We ran transition-state theory on rev-vdW-DF2//r2SCAN+rVV10 on the reaction O-H* + HfCl4 → O-HfCl3* + HCl at a full inhibitor layer of 1-hexyne (bound by BuCCH + OH* → C6H9* + H2O; 5.0 per nm²), less one molecule per cell, on amorphous HfO2 with 6.7 OH per nm² (1.19 nm² cell, gas at 10 Pa) (remark: not checked against measurements; from a constrained structure, not a true saddle; one patch of a glass that a learned potential made; the true top may be higher; with estimated vibrations) and found that its Arrhenius activation energy of the reaction from the adsorbed state (250 °C) is 0.40 eV, its log10 of the rate constant of the reaction from the adsorbed state in s⁻¹ (250 °C) is 7.6 and its log10 of the reaction probability per collision (250 °C) is -5.1.
We ran transition-state theory on rev-vdW-DF2//r2SCAN+rVV10 on the reaction Ru(tmm)(CO)3 → C7H5O3Ru* + H* (by C-H scission, on the surface's metal atoms; Ru(tmm)(CO)3 = tricarbonyl(trimethylenemethane)ruthenium) at a full inhibitor layer of aniline (bound by aniline → C6H6N* + ½ H2; 4.0 per nm²) on ruthenium (0001) surface with an ordered (2×2) oxygen adlayer in hcp hollows at 1/4 monolayer coverage (1.76 nm² supercell, gas pressure 10 Pa) (remark: not checked against measurements; an unconfirmed saddle; includes a rearrangement of the surface; the inhibitors move aside, over an unknown barrier; with estimated vibrations) and found that its Arrhenius activation energy of the reaction from the adsorbed state (250 °C) is 1.79 eV, its log10 of the rate constant of the reaction from the adsorbed state in s⁻¹ (250 °C) is -6.3, its log10 of the reverse rate constant in s⁻¹ (250 °C) is 12.3 and its log10 of the reaction probability per collision (250 °C) is -21.5.
When the reaction O-H* + Ru(EtCp)(dmpd) → O-Ru(EtCp)* + Hdmpd (Ru(EtCp)(dmpd) = (2,4-dimethylpentadienyl)(ethylcyclopentadienyl)ruthenium) at a full inhibitor layer of bis(dimethylamino)dimethylsilane (bound by SiMe2(NMe2)2 + H* → SiC4H12N* + C2H7N; 0.7 per nm²) on amorphous SiO2 with a methylated surface, used as a model of SiOCH, having 2.8 Si-CH3 and 1.4 OH per square nanometer (1.45 nm² supercell, gas pressure 10 Pa) is calculated with transition-state theory on rev-vdW-DF2//r2SCAN+rVV10 (remark: not checked against measurements; a spectator ligand has slipped on or left its metal; from a constrained structure, not a true saddle; one patch of a glass that a learned potential made; the slab may have a lower form; the top may be a constrained point on the way into the layer; with estimated vibrations), the log10 of the net rate per site in s⁻¹, ignoring competing reactions (350 °C) is -11.3.
When trichloro(cyclopentadienyl)hafnium adsorbed on a full inhibitor layer of acetic acid (bound by AcOH → C2H3O2* + ½ H2; 6.7 per nm²), less one molecule per cell, on clean copper (111) surface (1.48 nm² supercell, gas pressure 10 Pa) is calculated with transition-state theory on optB88-vdW//r2SCAN+rVV10 (remark: not checked against measurements; the adsorbed precursor has a lower state, perhaps behind a barrier; with estimated vibrations), the log10 of the equilibrium fractional coverage by the intact molecule, ignoring reactions (250 °C) is -8.7.
When the reaction Ru(PhEt)(Et-chd) → Ru(PhEt)* + Et-chd (Ru(PhEt)(Et-chd) = (1-ethyl-1,4-cyclohexadiene)(ethylbenzene)ruthenium) on F-terminated amorphous Al2O3 (7.2 F nm⁻²) (slab cell with a surface area of 1.11 nm²) is calculated with r2SCAN+rVV10 (remark: crowded by its periodic images; one patch of a glass that a learned potential made; the saddle may be that of another motion; the slab has a lower form), the Ru-O distance at the transition state (a bond that the reaction forms) is 2.91 Å, the Ru-C distance at the transition state (a bond that the reaction breaks, shortest of 4) is 3.62 Å, the Ru-C distance at the transition state (a bond that the reaction breaks, longest of 4) is 5.00 Å, the lower bound on the transition state's imaginary frequency is 64 cm-1 and the zero-point correction to the transition-state energy (relative to the separated reactants) is 0.01 eV.
We ran r2SCAN+rVV10 on MoO2Cl2 adsorbed on a full inhibitor layer of benzaldehyde (bound by benzaldehyde → benzaldehyde*; 2.2 per nm²), less one molecule per cell, on bare TiN(100) surface (slab cell with a surface area of 1.78 nm²) and found that its shortest distance from the molecule's Mo to the surface's N is 2.02 Å, its shortest distance from the molecule's O to the surface's Ti is 1.92 Å, its height of the precursor's Mo above the undisturbed layer's top heavy atom is -1.8 Å and its net Bader charge of the adsorbed molecule is -1.57 e.
When the reaction Zr(NMe2)4 → C8H23N4Zr* + H* (by C-H scission; Zr(NMe2)4 = tetrakis(dimethylamido)zirconium) at a full inhibitor layer of butanethiol (bound by BuSH → C4H9S* + ½ H2; 6.1 per nm²), less one molecule per cell, on clean tungsten (110) surface (1.48 nm² supercell, gas pressure 10 Pa) is calculated with transition-state theory on optB88-vdW//r2SCAN+rVV10 (remark: not checked against measurements; from a constrained structure, not a true saddle; the reference layer relaxed to a lower form; with estimated vibrations), the Arrhenius activation energy of the reaction from the adsorbed state (250 °C) is 4.15 eV, the log10 of the rate constant of the reaction from the adsorbed state in s⁻¹ (250 °C) is -32.0 and the log10 of the reaction probability per collision (250 °C) is -43.4.
When bis(ethylcyclopentadienyl)ruthenium adsorbed on amorphous Si3N4 with 4.3 F and 4.3 NH per nm² (1.16 nm² cell) is calculated with r2SCAN+rVV10 (remark: crowded by its periodic images; one patch of a glass that a learned potential made; the slab has a lower form), the shortest distance from the molecule's H to the surface's F is 2.35 Å and the net Bader charge of the adsorbed molecule is 0.03 e.
We ran transition-state theory on optB88-vdW//r2SCAN+rVV10 (no better than guessing on published processes) on the initial uptake of tris(acetylacetonato)ruthenium with no inhibitor on bare Ru(0001) vs. a-HfO2 (6.7 OH/nm²) (precursor pressure at the surface 10 Pa) (remark: r2SCAN+rVV10 missed its lab check on sticking probabilities; first steps on ideal surfaces, not a film's selectivity; one patch of a glass that a learned potential made; this approach missed its lab check on selectivity; uptake on Ru(0001) may be too high) and found that its log10 of the uptake rate on Ru(0001) over that on HfO2 (250 °C) is 5.5 and its log10 of the uptake rate on Ru(0001) over that on HfO2 (350 °C) is 6.0.
We ran transition-state theory on rev-vdW-DF2//r2SCAN+rVV10 on H2 adsorbed on Si(100)-(2×1), with one H on each dimer atom, carrying the product of RuO4 → RuO3* + O* (with further changes of bonds, opening one of the surface's Si-Si bonds, with one of its O inserted into a bond of the surface) (1.18 nm² cell) (remark: not checked against measurements; the precursor's own reaction is doubtful; the reference surface relaxed to a lower form) and found that its log10 of the rate constant of molecular desorption in s⁻¹ (150 °C) is 12.8, its log10 of the rate constant of molecular desorption in s⁻¹ (250 °C) is 12.8, its log10 of the rate constant of molecular desorption in s⁻¹ (350 °C) is 12.7 and its log10 of the rate constant of molecular desorption in s⁻¹ (450 °C) is 12.7.
When the reaction C6H11O* + H2O → C6H12O + OH* at a full inhibitor layer of 3-hexyne (bound by hexyne + H* → C6H11*; 2.7 per nm²) on amorphous WO3 with 4.1 OH per nm² (a model of tungsten's native oxide) (1.46 nm² cell, gas at 10 Pa) is calculated with transition-state theory on HSE06-D3(BJ)//r2SCAN+rVV10 (remark: r2SCAN+rVV10 missed its lab check on layers' densities and losses; one patch of a glass that a learned potential made), the Arrhenius activation energy of the reaction from the adsorbed state (250 °C) is 1.51 eV, the log10 of the rate constant of the reaction from the adsorbed state in s⁻¹ (250 °C) is -3.5, the log10 of the reverse rate constant in s⁻¹ (250 °C) is 2.1 and the log10 of the reaction probability per collision (250 °C) is -16.9.
When triisobutylaluminium adsorbed on a full inhibitor layer of butanethiol (bound by BuSH → C4H9S* + ½ H2; 5.9 per nm²) on clean molybdenum (110) surface (1.54 nm² supercell, gas pressure 10 Pa) is calculated with transition-state theory on optB88-vdW//r2SCAN+rVV10 (remark: not checked against measurements; with estimated vibrations), the log10 of the equilibrium fractional coverage by the intact molecule, ignoring reactions (250 °C) is -7.1.